Computed values

When germanium-site silicon in tetragonal Ni9ScGe2 (space group P4/mmm) (1 of 8 replaced) is calculated with HSE06, the energy of substitution is -0.59 eV.
We ran BLYP on Pd substituting for Al (next to 6 Al and 6 Co) in Co2Al5 (space group P63/mmc) (1 in 20) (remark: doubtful: it includes the strain energy of another functional's geometry) and found that its energy of substitution is 0.15 eV.
We ran PET-OMat-S (machine-learned potential) on Ga substituting for Sn (site 2 of 2) in SnSi3 (space group P-4m2) (1 in 6) and found that its energy of substitution is -0.16 eV.
When Ir substituting for W in scheelite-type BaWO4 (space group I41/a) (1 in 4) is calculated with PBEsol, the energy of substitution is 8.27 eV.
We ran HSE06 on Sn substituting for Zn (site 2 of 2) in MgZn3O4 (space group Cmmm) (1 in 12) (remark: doubtful: it includes the strain energy of another functional's geometry) and found that its energy of substitution is 3.27 eV.
When Pb substituting for As in filled skutterudite LaRu4As12 (space group Im-3) (1 in 24) is calculated with PET-OMAD-S (machine-learned potential), the energy of substitution is 1.64 eV.
We ran PBEsol on rubidium-site barium in triclinic ZrCu2Rb2S4 (space group P-1) (1 of 6 replaced) and found that its energy of substitution is -1.14 eV.
When Co substituting for Cu in Ca2YCu2 (space group P4/mbm) (1 in 12) is calculated with vdW-DF-C09 (remark: doubtful: it includes the strain energy of another functional's geometry), the energy of substitution is 0.56 eV.
We ran PET-MAD-S 1.6 (machine-learned potential) on silicon-site bismuth in tetragonal Ta2Si (space group I4/mcm) (1 of 8 replaced) and found that its energy of substitution is 4.86 eV.
We ran r2SCAN-L on yttrium-site scandium (17-fold site) in monoclinic Ga8Ag3Y3 (space group C2/m) (1 of 6 replaced) (remark: doubtful: it includes the strain energy of another functional's geometry) and found that its energy of substitution is 0.59 eV.
We ran r2SCAN on aluminum-site lithium (site 2 of 2) in rhombohedral Al4C3 (space group R-3m) (1 of 16 replaced) and found that its energy of substitution is 2.18 eV.
When silver-site zinc (site 1 of 2) in tetragonal Ag2BeSiSe4 (space group I-4) (1 of 10 replaced) is calculated with PBEsol, the energy of substitution is 0.71 eV.
We ran r2SCAN on cobalt-site nickel in tetragonal Co2IrNb (space group P4/mmm) (1 of 16 replaced) and found that its energy of substitution is -0.31 eV.
We ran HSE06 on tin-site antimony in rhombohedral Sc3BSn (space group R-3m) (1 of 7 replaced) (remark: doubtful: it includes the strain energy of another functional's geometry) and found that its energy of substitution is -0.43 eV.
When titanium-site tantalum in rhombohedral Al5NiTi (space group R3m) (1 of 4 replaced) is calculated with MACE-MPA-0 (machine-learned potential), the energy of substitution is 0.21 eV.
We ran HSE06 on Se substituting for W (site 2 of 2) in monoclinic WO3 (space group P21/c) (1 in 8) (remark: doubtful: the cell isn't fully relaxed) and found that its energy of substitution is 9.16 eV.
We ran r2SCAN+SOC on antimony-site tellurium in famatinite (Cu3SbS4) (1 of 4 replaced) (remark: doubtful: it includes the strain energy of another functional's geometry) and found that its energy of substitution is 1.37 eV.
When tellurium-site selenium (next to 3 Sc) in trigonal Sc2GeSb2Te7 (space group P-3m1) (1 of 21 replaced) is calculated with PET-OMat-S (machine-learned potential) (remark: doubtful: it includes the strain energy of another functional's geometry), the energy of substitution is -0.67 eV.
We ran rMS-RPBEl on antimony-site tin in double perovskite YBa2SbO6 (1 of 4 replaced) (remark: doubtful: it includes the strain energy of another functional's geometry) and found that its energy of substitution is 1.89 eV.
When magnesium-site rhodium in chalcopyrite MgSiAs2 (1 of 16 replaced) is calculated with PBEsol, the energy of substitution is 1.97 eV.
When Ag substituting for Co in Co3Si (space group P63/mmc) (1 in 18) is calculated with BEEF-vdW, the energy of substitution is 2.19 eV.
When tin-site bismuth (site 2 of 3) in trigonal Sn3Ge3Se5Te (space group P3m1) (1 of 9 replaced) is calculated with SevenNet-0 (machine-learned potential), the energy of substitution is 0.32 eV.
We ran r2SCAN on antimony-site titanium in rhombohedral KB2SbO6 (space group R-3) (1 of 4 replaced) (remark: doubtful: two programs disagree under PBEsol) and found that its energy of substitution is -2.79 eV.
We ran rev-vdW-DF2 on sulfur-site tin (site 7 of 7) in monoclinic CdAg4Ge2S7 (space group Cc) (1 of 14 replaced) (remark: doubtful: it includes the strain energy of another functional's geometry) and found that its energy of substitution is 1.63 eV.
We ran SevenNet-l3i5 (machine-learned potential) on boron-site fluorine (site 2 of 6) in monoclinic Na3B20 (space group P2/m) (1 of 40 replaced) and found that its energy of substitution is -0.12 eV.
We ran r2SCAN+SOC on Pd substituting for Pt (site 1 of 3) in Pt5Ni3Cu8 (space group C2/m) (1 in 15) (remark: doubtful: it includes the strain energy of another functional's geometry) and found that its energy of substitution is 0.23 eV.
When tin-site molybdenum in tetragonal rutile SnO2 (1 of 8 replaced) is calculated with rSCAN (remark: doubtful: it includes the strain energy of another functional's geometry), the energy of substitution is 0.04 eV.
When oxygen-site sulfur in tetragonal Ba2OTe (space group P4/nmm) (1 of 8 replaced) is calculated with PBEsol, the energy of substitution is 2.33 eV.
When Hf substituting for V in NbVO5 (space group Pnma) (1 in 4) is calculated with vdW-DF-C09 (remark: doubtful: it includes the strain energy of another functional's geometry), the energy of substitution is 0.36 eV.
We ran PET-OMat-S (machine-learned potential) on sulfur-site nitrogen (site 2 of 5) in triclinic TaHf2S5Te (space group P1) (1 of 20 replaced) (remark: doubtful: it includes the strain energy of another functional's geometry) and found that its energy of substitution is 0.26 eV.
We ran PBEsol on phosphorus-site antimony in cubic Pu4As3P (space group Pm-3m) (1 of 4 replaced) and found that its energy of substitution is 1.17 eV.
We ran PET-OMat-S (machine-learned potential) on rubidium-site cesium (site 1 of 2) in hexagonal Mo3Rb2As3 (space group P-6m2) (1 of 8 replaced) and found that its energy of substitution is -0.07 eV.